At the r2SCAN meta-GGA level, TaZnGaAl in #119 shows a volume per atom of 15.4 Å³ per atom.

According to r2SCAN+rVV10, CsZnUSe3 in #63 has a mean energy of the filled uranium 5f states measured from the valence band edge of -0.45 eV, a Se 4p orbital occupancy per atom of 4.8 and a mean energy of the filled selenium 4p states measured from the valence band edge of -3.77 eV.

At the r2SCAN meta-GGA level, Hf2IrPd in C2/m shows a total DOS at the Fermi energy calculated with SOC of 0.64 per eV per atom.

According to r2SCAN+U, FrCoPO4 in #33 has a Co 3d orbital occupancy per atom of 7.2, a mean energy of the filled cobalt 3d states measured from the valence band edge of -2.50 eV, a P 3p orbital occupancy per atom of 1.1, a mean energy of the filled phosphorus 3p states measured from the valence band edge of -5.69 eV, an O 2p orbital occupancy per atom of 5.2 and a mean energy of the filled oxygen 2p states measured from the valence band edge of -3.43 eV.